Simulation summary

With RPBE//r2SCAN+rVV10, we obtain for the removal of one surface atom as SiBr4(g) on initially clean Si(100)-p(2×2) with buckled dimers after adsorption of 6.8 HBr molecules per nm² (cell area 1.18 nm²) (remark: not checked against measurements; a rebuilt layer, which a real surface needn't reach; an upper bound) a lowest-energy removal cost among the sites examined, any ligands taken off the surface of 1.42 eV.